DFT results

| Compound | Space group | Case | Functional | Average nearest-neighbour interatomic distance [Å] | Minimum distance from As to its nearest neighbors [Å] | Largest As–ligand distance in the first coordination shell [Å] |
|---|---|---|---|---|---|---|
| tetragonal ZnTiLa₂As₂O₂ | P-4m2, no. 115 | uniaxial [100] strain of +1.5%, laterally clamped | DFT-r2SCAN | 2.469 | 2.562 | 2.580 |